Computed values

With r²SCAN, we obtain for CuAgZn in Imm2 a volume of 14 Å³ per atom.
Calculations on rhombohedral Mo1 Nb2 V3 in R-3m with r²SCAN yield a mean Nb Bader volume of 16.7 Å³, a mean V Bader volume of 13.2 Å³ and a mean Mo Bader volume of 20.4 Å³.
Calculations on rhombohedral Co8 Y3 Zn1 in R3m with r²SCAN with spin–orbit coupling yield a magnetocrystalline anisotropy K of 0.78 MJ/m³, a magneto-crystalline anisotropy energy E_MCA of 0.11 meV per magnetic atom, an anisotropy field Ba of 2.9 T, a magnetic hardness parameter of 1.46, a theoretical (BH)_max of 91 kJ/m³ and a total spin magnetisation (μ₀M_spin) of 0.68 T.
With r²SCAN+rVV10 shifted to the HSE06 gap, we obtain for trigonal Cd2 Cu2 Sb4 Sr3 in P-3m1 an ordinary index no at 589 nm (E ⊥ c) of 4.74 and an index of refraction along c at a wavelength of 589 nm of 4.45.
With r²SCAN+rVV10, we obtain for triclinic C15H14O2S in P-1 a distance to the convex hull of 173 meV per atom, an E_coh of 5.04 eV atom⁻¹ and a D_calc of 1.43 g/cm^3.
With r²SCAN, we obtain for rhombohedral Ba2 C6 Mg1 N6 O6 in R-3 an energy spacing of the two uppermost valence bands of 0.01 eV.
Calculations on triclinic Cr1 Mn3 O6 in P1 with r²SCAN+U yield a 44 component of the elastic stiffness tensor in Voigt notation of 76.9 GPa, a 55 component of the elastic stiffness tensor in Voigt notation of 90.1 GPa, a 66 component of the elastic stiffness tensor in Voigt notation of 85.8 GPa, a 14 component of the elastic stiffness tensor in Voigt notation of 3.4 GPa, a 15 component of the elastic stiffness tensor in Voigt notation of 0.1 GPa and a 16 component of the elastic stiffness tensor in Voigt notation of 11.3 GPa.
With r²SCAN, we obtain for trigonal Pd1 Rh1 in P3m1 an unscreened Drude plasma frequency ħω_p of 5.99 eV, a lowest bare plasma energy over all polarisations of 4.88 eV, a lowest plasmon energy of 8.55 eV, a plasmonic quality factor −ε1/ε2 at 633 nm of 0.98, a fraction of incident sunlight absorbed by an opaque specimen of 20 % and a light transmittance τv of a 10 nm layer of 14 %.
Calculations on tetragonal Ca3 Ga2 In1 in P4/mmm with r²SCAN yield an average interband ε₂ between 800 and 2500 nm of 15.
Calculations on Bi3AsSe2 in C2/c with r²SCAN+rVV10 yield a lightness (L*) of 90, an a* (CIELAB colour) of -1, a CIE b* of -1 and a C* (CIELAB color) of 1.
With r²SCAN+rVV10, we obtain for AuBO3 in P21/c a hole density-of-states effective mass of 9.5 m0, a VB effective density of states at 300 K of 7.4e+20 cm^-3 and an energy spacing of the two uppermost valence bands of 0.00 eV.
Calculations on triclinic C16H18O6 in P-1 with r²SCAN+rVV10 yield a calculated band gap of 2.4 eV.
Calculations on orthorhombic As2 Cs1 Na1 Pd1 in Cmcm with r²SCAN+rVV10 yield a Cs 5p PDOS per atom integrated over occupied states of 6.0, a normalized first moment of the occupied Cs 5p projected density of states about the VBM of -9.37 eV, a Pd 4d PDOS per atom integrated over occupied states of 9.3, a normalized first moment of the occupied Pd 4d projected density of states about the VBM of -2.74 eV, an As 4s PDOS per atom integrated over occupied states of 1.7 and a normalized first moment of the occupied As 4s projected density of states about the VBM of -10.69 eV.
Calculations on HfTi2Bi in P4/mmm with r²SCAN yield an abs(m_spin) on Ti (SOC) of 0.94 μB.
With r²SCAN+U+rVV10, we obtain for monoclinic Cl6 Cr1 K1 Tl2 in P21/c a calculated band gap of 2.4 eV.
Calculations on MgCd2TeO6 in P21/c with r²SCAN shifted to the HSE06 gap yield a direct-transition absorption onset at α = 1 × 10⁴ cm⁻¹ of 4.18 eV, a calculated excess of the optical onset over the energy gap of 0.83 eV, a direct-transition absorption onset at α = 10 × 10⁴ cm⁻¹ of 4.73 eV, an α at 589 nm (direct transitions only) of 0.00 per μm and an ideal solar cell efficiency for a 0.5 μm thick absorber with direct absorption only of 0.1 %.